Calculated properties

TASK predicts that a Si vacancy near the interface of SiO2 on 4H-SiC(1-100) (2.1 Å into the 4H-SiC from interface 2, at a site bonded to 4 C) (remark: one site in one model; the defect moves or rebonds away from this site; includes a wider rearrangement of the stack; the same calculation in HSE06 missed its lab check) has a defect level (+2/+1) above E<sub>V</sub> of 4H-SiC of 0.88 eV, a defect level (+1/0) above E<sub>V</sub> of 4H-SiC of 2.17 eV and a defect level (0/-2) above E<sub>V</sub> of 4H-SiC of 2.05 eV.